Calculated properties

MgIr₂Sc₄ in R-3m, No. 166 by N12 -> formation energy per atom -0.54 eV/atom